Calculated properties

LDA gives the (10-10) Zr$_{2}$Ni$_{4}$ZnAl surface (P-3m1, #164) (10.5 Å film) (remark: doubtful: it includes the strain energy of another functional's geometry) a γ$_{surf}$ of 2.68 J/m².
mBEEF gives the (110) NbAu surface (P4/mmm, #123) (10.0 Å film) an E$_{vac}$ − E$_{F}$ of 4.40 eV.
r2SCAN predicts that the point defect $\mathrm{Cd_{Au}}$ in AuAg$_{2}$ (Immm, #71) (1 in 9) has a cell parameter a of 2.876 Å, a lattice parameter b of 4.180 Å, a c lattice constant of 8.702 Å, an average nearest-neighbor distance at the 12-coordinate dopant site of 2.917 Å and a ΔV$_{atom}$/V$_{atom}$ of 0.621 %.
PBEsol gives the (001) surface plane of silver antimony disulfide (AgSbS$_{2}$) (P2/c, #13) (10.8 Å film) an ionization potential (IP) of 5.29 eV.
LDA predicts that the neutral point defect $\mathrm{V_{N}}$ in MnN$_{2}$Cl$_{2}$ (C2/m, #12) (35-atom cell) (remark: not the ground state) has a net spin magnetic moment per cell of 38 μ_B and a largest single-site spin moment (m$_{max}$) of 4.519 μ_B.
HSE06 gives C40 vanadium disilicide (remark: doubtful: it includes the strain energy of another functional's geometry) an E$_{f}$ of -0.54 eV atom⁻¹. In experiments on it, the formation enthalpy is -125.6 kJ/mol (hexagonal).
PBEsol+D3(BJ) predicts that a sheet of Li2TeI6 (R-3) (1 layer) has an ionization potential (IP) of 6.46 eV.
r²SCAN+D3(BJ)-ATM+SOC predicts that the neutral point defect $\mathrm{V_{Pd}}$ in Sc$_{3}$Pd$_{2}$ (R-3, #148) (30-atom cell) has a density of states within about 0.4 eV of the Fermi energy of 1.036 states/eV per atom.
r²SCAN+rVV10 gives the point defect $\mathrm{As_{Mn}}$ (11-fold site) in Mn$_{2}$Ge (P6$_{3}$/mmc, #194) (1 in 24) (remark: doubtful: it includes the strain energy of another functional's geometry) a substitution energy E$_{sub}$ of 1.91 eV.
r2SCAN predicts that ordered Cs$_{0.5}$Na$_{2.5}$Bi (P3m1, #156) has a compression modulus of 13 GPa.
rMS-RPBEl predicts that the point defect $\mathrm{Pd_{Si}}$ in Y$_{5}$Si$_{3}$ (P6$_{3}$/mcm, #193) (1 in 12) has a density of states within about 0.4 eV of the Fermi energy of 0.666 states/eV per atom.
r²SCAN+rVV10 gives the (100) SrNi$_{2}$ZnF$_{8}$ surface (Cmmm, #65) (10.2 Å film) a γ$_{surf}$ of 0.82 J/m².
PET-OMat-S (machine-learned potential) gives ZrVAg (P4/nmm, #129) a compression modulus of 100 GPa.
r²SCAN+D3(BJ) predicts that the neutral point defect $\mathrm{V_{Se}}$ (site 7 of 9) in Sn$_{2}$Pt$_{3}$SSe$_{9}$ (P3m1, #156) (45-atom cell) has an average outward relaxation of the first-neighbor shell around the defect of 0.024 Å and a maximum host-atom displacement of 0.621 Å.
r2SCAN predicts that Rb4CaBr6 (R-3c) has a cell parameter a of 13.24 Å and a c lattice constant of 16.49 Å.
r2SCAN predicts that the (10-10) BaY$_{3}$Ru surface (P6$_{3}$/mmc, #194) (6.7 Å film) has a density of states within about 0.2 eV of the Fermi energy of 1.329 states/eV per atom.
LDA predicts that CoNiIn$_{6}$ (Pmn2$_{1}$, #31) (remark: doubtful: it includes the strain energy of another functional's geometry) has an E$_{f}$ of -0.03 eV atom⁻¹.
optB88-vdW gives Hf substituting for Ti in TiPdGe (P-62m) (11.1% Hf) a density of states within about 0.4 eV of the Fermi energy of 0.619 states/eV per atom.
vdW-DF2 gives ordered Ca$_{2}$Sn$_{0.5}$Ge$_{0.5}$Te$_{3}$ (C2/m, #12) (remark: doubtful) an average electron effective mass of 0.15 m_0.
r2SCAN predicts that MgIn2GeO6 (R3) has a cell parameter a of 5.249 Å and a c lattice constant of 13.84 Å.
rMS-RPBEl predicts that K$_{3}$TaSeTe$_{3}$ (R3m, #160) has a theoretical largest gap near E$_{F}$ of 1.577 eV and a theoretical occupied-unoccupied gap of 1.577 eV.
r2SCAN predicts that Pd substituting for Ag (next to 4 Ag and 8 Al) in Ag3Al5 (P-4m2) (1 in 12) has a cell parameter a of 4.019 Å, a c lattice constant of 8.100 Å, an average nearest-neighbor distance at the 12-coordinate dopant site of 2.817 Å and a ΔV$_{atom}$/V$_{atom}$ of -0.985 %.
HISS predicts that the (010) surface of Sr2Ag2ZrS5 (C2/m) (3.9 Å film) has an ionization potential (IP) of 6.83 eV.
PET-OMat-S (machine-learned potential) predicts that iron digermanide (FeGe$_{2}$) (P4$_{2}$/mnm, #136) has an elastic stiffness c44 of 71.30 GPa and a Poisson's ratio from the Hill-averaged bulk and shear moduli of 0.282.
BEEF-vdW gives the point defect $\mathrm{Fe_{Ni}}$ in Co$_{2}$NiAg (P4/mmm, #123) (1 in 8) a density of states within about 0.4 eV of the Fermi energy of 1.222 states/eV per atom, a spin polarization near the Fermi level of -77.37 %, a net spin magnetic moment per cell of 33.75 μ_B and a largest single-site spin moment (m$_{max}$) of 2.720 μ_B.
HSE06 predicts that the neutral point defect $\mathrm{V_{S}}$ in IrGaS (Pmn2$_{1}$, #31) (24-atom cell) has a theoretical largest gap near E$_{F}$ of 0.669 eV and a theoretical occupied-unoccupied gap of 0.669 eV.
r2SCAN predicts that the (100) surface of HfTi3P2 (I4mm) (7.2 Å film) has an average distance from each atom to its closest neighbor of 2.569 Å, an extent of the slab's atomic coordinates along the surface normal of 5.800 Å and a shortest interatomic distance of 2.487 Å.
r2SCAN predicts that the neutral point defect $\mathrm{Mn_{Ir}}$ in BaMnIrAs$_{2}$ (I-4m2, #119) (25-atom cell) (remark: not the ground state) has an average outward relaxation of the first-neighbor shell around the defect of 0.031 Å and a maximum host-atom displacement of 0.108 Å.
SG4 gives K2NiF4-type C2S (I4/mmm, #139) a theoretical largest gap near E$_{F}$ of 4.280 eV and a theoretical occupied-unoccupied gap of 4.280 eV.
r²SCAN+D3(BJ) gives the point defect $\mathrm{Te_{Se}}$ (site 4 of 4) in ordered In$_{0.25}$Ga$_{0.75}$Se (P6$_{3}$mc, #186) (1 in 24) a cell parameter a of 3.828 Å, a c lattice constant of 32.77 Å, an average nearest-neighbor distance at the 3-coordinate dopant site of 2.642 Å and a ΔV$_{atom}$/V$_{atom}$ of 1.020 %.
SevenNet-l3i5 (machine-learned potential) predicts that the (100) surface of BaBiS2F (P4/nmm) (8.4 Å film) has a γ$_{surf}$ of 0.27 J/m².
MS1 gives a neutral O interstitial in Ti4Co7Ge6 (Im-3m) (34-atom cell) (remark: doubtful: the average over energy may be far from the value at the Fermi level itself, and can even change the other way) a density of states within about 0.4 eV of the Fermi energy of 0.711 states/eV per atom.